First-principles data

Compound, Case, Theory, Remark, 1σ width of the distribution of O K-edge absorption centroid shifts over 30 sites [eV], "⟨ΔE_centroid⟩ (O K-edge XAS, same atom with defect minus without, mean over the 11 sites bonded to 2 In and 1 Zn) [eV]", "O K-edge NEXAFS centroid shift from the defect-free reference at the same atom, averaged over 7 sites with 3 In nearest neighbors [eV]", "⟨ΔE_centroid⟩ (O K-edge XAS, same atom with defect minus without, mean over the 8 sites bonded to 1 In and 2 Zn) [eV]"
non-crystalline In–Ga–Zn oxide with [In]:[Ga]:[Zn] = 5:1:6, hydroxyl's O at interstitial H (charge +1), LAK with a full core hole on r2SCAN geometries, such values missed their lab check; a learned potential made the glass; some sites aren't minima in HSE06; some sites include a lasting rearrangement of the glass, 0.23, 0.93, 1.08, 0.96